Crystal	Symmetry	Case	Functional	Remark	Surface energy γ [J/m^2]
Ti4GeSi(101) slab	P4/mcc	film 9.6 angstroms in thickness	LDA	doubtful: it includes the strain energy of another functional's geometry	2.32